The reaction O-H* + MoO2Br2 → O-MoO2Br* + HBr on Cu2O(100) surface bearing 5.6 bridging OH groups per nm², representing the native oxide of copper (1.43 nm² supercell, gas pressure 10 Pa) was studied in transition-state theory on HSE06-D3(BJ)//r2SCAN+rVV10 (remark: r2SCAN+rVV10 missed its lab check on sticking probabilities; the path was followed in a higher electronic state), where its log10 of the rate constant of the reverse reaction in s⁻¹ at 250 °C equals 6.2 and its base-10 logarithm of the reactive sticking coefficient, 250 °C equals 0.0.
monoclinic (P21/c) HfO2 (clamped to the polar phase's (111) plane at +2% biaxial strain, in its own lowest orientation) was studied in PBEsol (remark: not checked against measurements), where its shortest axis of the pseudocubic unit cell equals 4.926 Å, its pseudocubic lattice parameter bpc, with apc ≤ bpc ≤ cpc equals 5.092 Å and its longest cell edge in the pseudocubic setting equals 5.303 Å.
the reaction MoO2Br(g) + e⁻ → MoOBr(g) + O⁻(g) was studied in r2SCAN-D4//ωB97X-D3(BJ) (remark: not checked against measurements), where its thermochemical onset at 0 K equals 4.98 eV.
the reaction 2 Ni(EtCp)2(g) + 4 SiHCl3(g) → Ni2Si(s) + 4 EtCpH(g) + 3 SiCl4(g) (EtCpH: 1-ethylcyclopentadiene) was studied in ωB97M-V with measured sublimation enthalpies and rev-vdW-DF2's formation energy of the solid (remark: this method missed its lab check), where its reaction enthalpy at 298 K equals -3.21 eV.
Within ωB97M-V//ωB97X-D3(BJ), gaseous Ir(Me-amd)(cod) (name: (1,5-cyclooctadiene)(N,N'-dimethylacetamidinato)iridium) (remark: not checked against measurements; more diffuse functions might bind the anion more; the ion is at best metastable) is found to have a VDE of the anion of 0.14 eV.
Within PBEsol, wurtzite AlN co-doped with Ga (16.7% of cation sites) and Gd (16.7% of cation sites) (stress-free, Al32Ga8Gd8N48 SQS supercell, one configuration, monodomain) (remark: the same calculation in r2SCAN+rVV10 missed its lab check) is found to have a 33 component of the piezoelectric strain tensor d of 8.7 pm/V, a 31 component of the piezoelectric strain tensor d of -3.8 pm/V, a 15 component of the piezoelectric strain tensor d of -5.0 pm/V and a d33,f (clamped film, along c) of 5.66 pm/V.
the aqueous cleavage of the Si-H bond of SiH(SiH3)2-H (a cluster model of silicon) by water (4 further explicit waters, in pure water, an alternative to the lowest path found, direct path with no adduct) was studied in DLPNO-CCSD(T)/CBS//B3LYP-D4 plus ωB97M-V/SMD solvation (remark: this method missed its lab check), where its activation free energy at 25 °C (largest rise from the reactants or any earlier minimum) equals 145.2 kJ/mol.
Within r2SCAN+rVV10//rev-vdW-DF2, loss of one Cl atom from adsorbed TiCl4 to the surface, forming TiCl3* and Cl*, on Al-terminated Al3Ti(110) (remark: the same calculation in rev-vdW-DF2 missed its lab check; may include the slab's own magnetism) is found to have a forward activation barrier from the adsorbed reactant of 0.51 eV and a transition-state energy referenced to the vapor-phase reactant of -1.96 eV.
The band of the bend of OH bonded to three In (the lower in wavenumber of 2 such; one mode per cell) at the reacting site before the step O-H* + MoO2Cl2 → O-MoO2Cl* + HCl on hydroxylated bixbyite In2O3(111) surface with 3.4 bridging OH/nm² (1.8 nm² supercell) was studied in rev-vdW-DF2 (remark: such values missed their lab check in r2SCAN+rVV10), where its ν̃_harm equals 573 1/cm.
Within optB88-vdW//r2SCAN+rVV10, the reaction Si(OH)(OtBu)3 → C12H27O4Si* + H* (by O-H scission; Si(OH)(OtBu)3 = tris(tert-butoxy)(hydroxy)silane) on clean Ru(0001) (1.01 nm² surface unit cell) (remark: r2SCAN+rVV10 missed its lab check on barriers; crowded by its periodic images) is found to have a surface reaction barrier starting from the adsorbed state of 0.61 eV and a TS energy relative to separated reactants of -1.09 eV.
Within r2SCAN+rVV10, adsorbed TiCl4 on bare Co(0001) (molecularly adsorbed at 1.19 per nm²) (remark: this method missed its lab check) is found to have a binding energy to the surface (negative if bound) of -2.69 eV.
Within PBE0-D3(BJ)//ωB97X-D3(BJ), the gas-phase dissociative ionization e⁻ + AlMeCl2 → AlMeCl⁺ + Cl + 2 e⁻ (remark: not checked against measurements) is found to have a thermochemical onset at 0 K of 12.00 eV.
acac ligand loss from Al(acac)Cl* to form AlCl* + acac* on the Al/Rh-terminated (110) surface of RhAl (acac: acetylacetonate) was studied in RPBE//rev-vdW-DF2 (remark: this method puts whole depositions too far uphill), where its ΔrE for separately adsorbed species equals 0.63 eV.
Within r2SCAN on HSE06 geometries, the vacancy–vacancy complex (Va_Si–Va_Ge) in zinc-blende SiGe in F-43m, no. 216 (an ordered alloy, charge -1, spin 1/2, about C1 symmetry, nucleus: Si with 4 Ge at 2.39 to 2.42 Å, 2.39 Å from the atom with the most spin) (remark: the ground state is unsure; sensitive to the k-mesh) is found to have an atomic spin population (Voronoi partitioning) of 0.039 electrons.
Within LAK on r2SCAN geometries, In-substituted 3C-SiC (F-43m) at a doping level of 1.5×10²¹ atoms/cm³ (3.12% of C lattice positions) (neutral dopants on a regular lattice, r2SCAN cell of the dopant-free crystal, SOC off) (remark: not checked against measurements) is found to have a spin magnetic moment per dopant atom of 1 μ_B, a site-projected magnetic moment of In of 0.31 μ_B and a local magnetic moment on the neighbors of In of 0.18 μ_B.
Within r2SCAN on r2SCAN+rVV10 geometries, a Wulff-shaped particle of tetragonal (P42/nmc) ZrO2 (with water at a chemical potential of -1.5 eV from a free molecule's energy at 0 K, from bulk and surface energies alone) (remark: the same calculation in r2SCAN+rVV10 missed its lab check; rough under about 2 nm) is found to have an equivalent sphere diameter below which it is more stable than the monoclinic (P21/c) phase (at that phase's density) of 0.55 nm.